Simulation summary

With r²SCAN, we obtain for SrPdWO$_{6}$ (space group P312) a hole mass (in the ab plane) of 1.6 m_e and a hole mass (along c) of 2.9 m_e. With r2SCAN+U+rVV10, we obtain for PbVI$_{4}$ (space group C2/m) a hole mass (at 11° from the normal to the ab plane) of 1.4 m_e, a hole mass (at 11° from a) of 1.7 m_e and a hole mass (along b) of 2.0 m_e. Calculations on RbSi$_{2}$O$_{4}$(OH) (space group Pna2$_{1}$) with r²SCAN yield a hole mass (along c) of 9.0 m_e, a hole mass (along a) of 14 m_e and a hole mass (along b) of 20 m_e. With r²SCAN, we obtain for CsIrTeO$_{6}$ (space group Imma) a hole mass (along c) of 2.3 m_e, a hole mass (along a) of 2.4 m_e and a hole mass (along b) of 4.4 m_e. With r²SCAN, we obtain for MgZr4O9 (space group C2/m) a hole mass (along c) of 5.7 m_e and a hole mass (along b) of 8.7 m_e. Calculations on La$_{2}$ZnMoO$_{6}$ (space group P$\bar{1}$) with r2SCAN+U yield a hole mass (at 7° from [01−1]) of 3.3 m_e, a hole mass (at 21° from the normal to the bc plane) of 8.9 m_e and a hole mass (at 3° from [111]) of 30 m_e. Calculations on C$_{7}$H$_{19}$CoN$_{12}$ (space group P$\bar{1}$) with r2SCAN+rVV10 yield a hole mass (at 12° from [01−1]) of 33 m_e. Calculations on C$_{6}$H$_{6}$AgLiN$_{4}$ (space group P2$_{1}$/c) with r2SCAN+rVV10 yield a hole mass (along c) of 0.85 m_e and a hole mass (normal to the bc plane) of 45 m_e. With r²SCAN, we obtain for LiBaBiS$_{3}$ (space group Pnma) a hole mass (along a) of 0.32 m_e, a hole mass (along c) of 0.58 m_e and a hole mass (along b) of 0.71 m_e. Calculations on Ba2Se3 (space group Cmc21) with r2SCAN+rVV10 yield a hole mass (along b) of 0.17 m_e, a hole mass (along c) of 3.9 m_e and a hole mass (along a) of 12 m_e. Calculations on Ba3GaSb3 (space group Cmce) with r2SCAN+rVV10 yield a hole mass (along c) of 0.29 m_e, a hole mass (along b) of 0.69 m_e and a hole mass (along a) of 1.3 m_e. With r2SCAN+rVV10, we obtain for SrReCl$_{6}$ (space group R$\bar{3}$) a hole mass (in the ab plane) of 5.0 m_e and a hole mass (along c) of 4.0 m_e.